DFT results

Formula, Space group, Case, Method, Remark, Result
isolated Mo atom adsorbed on the basal plane of single-layer 1T-SnS2, -, unreacted on the surface, r²SCAN+rVV10, this method missed its lab check, Eb = E_slab + E_atom − E_slab+atom 4.35 eV
CH3CH2OH adsorbed on Mo(110) precovered with 8.9 Cl per nm², -, 1.12 nm² cell, r²SCAN+rVV10//rev-vdW-DF2, the same calculation in rev-vdW-DF2 missed its lab check on clean surfaces, binding energy to the surface (negative if bound) -0.31 eV
(110)-oriented silicon in which every top surface atom carries one H atom, -, "etch step (*Si)(*SiH)2Si(NH2) + HCl(g) → (*Si)(*SiH)SiCl(NH2) + *SiH2 (HCl breaking the Si-Si chain bond), simulation cell of 1.25 nm²", HSE06-D3(BJ)//r²SCAN+rVV10, not checked against measurements, E_ads = E(surface + reactant) − E(surface) − E(reactant) -0.43 eV; reaction energy ΔEr (product relative to isolated reactants) 0.86 eV; ΔEr for the best of the sites examined (separated reactants to product) 0.48 eV
amorphous Ga-Zn-O with Ga:Zn = 1:1, -, "Ga atom (bonded to 4 O at 1.80 to 1.89 Å), undefected host, quenched structure no. 6", LAK on r²SCAN geometries, such values missed their lab check; a learned potential made the glass, C_Q(⁷¹Ga) 9.1 MHz
Al(CH3)2 adsorbate on the Al/Ni-terminated NiAl(110) surface carrying 3.0 C2H5C5H4 per nm², -, in-plane cell area 1.64 nm², rev-vdW-DF2, this method missed its lab check on clean surfaces, formation energy referenced to solid Al and gas-phase CH4 and H2 0.95 eV
Al2Y, "Fd-3m, #227", complex formed by a vacancy on the yttrium sublattice and interstitial nitrogen, RPBE + defect scattering theory, not checked against measurements, dρ_0/dc (c → 0) 60.6 μΩ cm per at.%
rutile GeO2, -, "nickel substituting for germanium, charge -2, spin 1, about D2h symmetry, nucleus: Ni with 6 O at 1.99 to 2.01 Å, part of the defect and with the most spin", DD-PBE0 on HSE06 geometries, "transition-metal guests' couplings missed their lab check; much of the isotropic part may be the PAW potential's error; the orbital term is left out, and may be large", A_iso(⁶¹Ni) 72.9 MHz
reaction Rh(Me-amd)(CO)2* → Rh(Me-amd)(CO)* + CO* on Rh(111) precovered with 5.7 NH per nm², -, "1.57 nm² cell, Me-amd: N,N'-dimethylacetamidinate", harmonic transition-state theory on optB88-vdW//rev-vdW-DF2, "the same calculation in rev-vdW-DF2 missed its lab check on clean surfaces' barriers; may be too fast, as any rise to the separated fragments isn't counted", log10(kf/s⁻¹) at 200 °C 10.0; log10(kf/s⁻¹) at 300 °C 10.5; log10(kf/s⁻¹) at 400 °C 10.9; log10 of the unblocked reaction probability per gas-surface encounter at 300 °C (no blocking by the layer) 0.0
intermediate in the aqueous cleavage of the Si-O bond of Si(CH2OH)(OH)2-OSiH3 (a cluster model of a low-k film or a silane's monolayer) by F⁻, -, "3 further explicit waters, etchant at 1 mol/L, associative path; at this point: adduct", ωB97M-V/SMD//B3LYP-D4, -, Wiberg bond index of the Si–O bond to the leaving group 0.53; IAO net charge q(Si) of the central atom 1.79 e; IAO atomic charge on the departing O atom -1.03 e; Si–F Wiberg index for the newly created bond 0.43
"indium- and yttrium-codoped wurtzite AlN, with 8.33% and 8.33% of cation sites occupied, respectively", -, "zero stress, one Al40In4Y4N48 special quasirandom structure (SQS)", HSE06 on r²SCAN+rVV10 geometries, this method missed its lab check, calculated energy gap (counting any defect levels) 4.32 eV
amorphous In-Ga-O with In:Ga = 2:1, -, "In atom (bonded to 5 O; 2.75 Å from the defect) at interstitial H (charge -1; as a hydroxyl; nearest metals Ga at 2.6 Å, In at 2.7 Å, In at 2.7 Å, In at 2.8 Å and Ga at 3.0 Å)", LAK on r²SCAN geometries, "such values missed their lab check, which had only other elements; a learned potential made the glass; it may ionize in a larger cell; metals trap two of the electrons, and in HSE06 such forms are almost never as stable as charge +1; the sign means little, as η is near 1", ¹¹⁵In NMR quadrupolar coupling parameter C_Q 105 MHz
"FE KNbO3 (tetragonal, P4mm, (001) orientation) between the Ni-terminated faces of two NiAl(001) electrodes shorted together", -, "16 cation planes thick, ending in NbO2 below and KO above, CsCl-type NiAl strained to fit the film, abrupt single-domain model, polarized toward the top interface, reached by spontaneous reversal from the opposite polarity", LDA on r²SCAN+rVV10 geometries, "not checked against measurements; sensitive to the k-mesh; carriers spilled into the film in r2SCAN+rVV10, so barriers and fields reflect a pinned band edge, not the interface", out-of-plane E-field in the film (negative if depolarizing) -0.3 MV/cm